WN (P6₃/mmc, #194), -4.5% isotropic strain within the (0001) plane
functional: r²SCAN
DOS near EF (about ±0.2 eV): 0.347 states/eV per atom
E_strained − E_unstrained: 122.6 meV/atom
avg. in-plane stress (+ = tension): -46.79 GPa

Pt₂Ge (P6₃/mmc, #194)
functional: revPBE
DOS near EF (about ±0.2 eV): 0.522 states/eV per atom

TiSnPTe2, sheet
functional: PBE
DOS near EF (about ±0.2 eV): 0.493 states/eV per atom

lonsdaleite-type Sn
functional: AM05
remark: doubtful
DOS near EF (about ±0.2 eV): 0.042 states/eV per atom

cubic Heusler Mn₃Ga, +4.5% uniaxial strain parallel to [110]
functional: LDA
DOS near EF (about ±0.2 eV): 1.071 states/eV per atom
Fermi velocity averaged over the Fermi surface: 1.673 10⁵ m/s
largest local magnetic moment (spin contribution): 2.203 μB
expt.: unstrained Mn3Ga (D0_22, I4/mmm): ordered moment 3.29 μB (for Mn, 2b site, total magnitude, tilted 21 deg from c-axis, neutron diffraction)

RuCoB₂ (P2₁/m, #11), with the lattice vectors of FeCoB₂
functional: LDA
DOS near EF (about ±0.2 eV): 0.714 states/eV per atom

Pb2SbTaO6 (P4/mmm)
functional: LDA
DOS near EF (about ±0.2 eV): 0.199 states/eV per atom

MgHfHg₆ (P6̄m2, #187)
functional: PBE
DOS near EF (about ±0.2 eV): 0.493 states/eV per atom